First-principles data

Q: What does B3LYP-D4/C-PCM give for the second transition state in the aqueous cleavage of the Sn-O bond of SnF3-OSi(OH)3 (a cluster model of a silicate of Sn) by H2O2 (keeping its O-O bond) (3 further explicit waters, etchant at 1 mol/L, a path on which the metal first binds the new group; at this point: 2 H transfers)?
A: The Sn(central)–O(leaving) bond length is 2.130 Å and the imaginary frequency magnitude is 514 cm⁻¹.

Task: estimate the B3LYP-D4/C-PCM result for the second intermediate formed when H$_{2}$O$_{2}$, without breaking its O-O bond, cleaves the Sn-O bond of SnF$_{3}$-OSn(OH)$_{3}$ (cluster model of SnO$_{2}$) in water (3 further explicit waters, etchant at 1 mol/L, a path on which the metal first binds the new group; at this point: with the bond whole and a new group other than water on the metal).
Answer: Sn(central)–O(leaving) bond length 2.110 Å

Q: What does B3LYP-D4/C-PCM give for the second intermediate in the aqueous cleavage of the Sn-O bond of SnF3-OSi(OH)3 (a cluster model of a silicate of Sn) by F⁻ (3 further explicit waters, etchant at 1 mol/L, a path on which the metal first binds the new group; at this point: with the bond whole and a new group other than water on the metal)?
A: The Sn(central)–O(leaving) bond length is 2.199 Å.

Task: estimate the B3LYP-D4/C-PCM result for the second intermediate in the aqueous cleavage of the Sn-O bond of Sn(OH)3-OZn(OH)(H2O)2 (a cluster model of an oxide of In, Ga, Zn or Sn, such as IGZO or ITO) by H2O2 (keeping its O-O bond) (3 further explicit waters, etchant at 1 mol/L, a path on which the metal first binds the new group; at this point: with the bond whole and a new group other than water on the metal).
Answer: Sn(central)–O(leaving) bond length 2.140 Å